The (314) surface of tetragonal V6TcRh (space group I4/mmm) was studied in r2SCAN, where its work function equals 4.0 eV.